rev-vdW-DF2 predicts that Mo₃ReS₈ (space group Pmm2, orthorhombic) has a cell volume per atom of 17.7 Å^3/atom.
r2SCAN+D3(BJ) predicts that Hf2ZrS5Se (space group P3m1) (-0.75% biaxial strain in the (0001) plane) has an average electron effective mass of 0.66 m0.
DFT (PBE) gives CaMnF₄ (space group I4/mcm, tetragonal) a ΔH_f of -3.10 eV per atom.
r2SCAN meta-GGA gives Ag₂Cu₂Al (space group Immm, orthorhombic) an average DOS within approximately ±0.2 eV of the Fermi level of 0.264 states/eV per atom.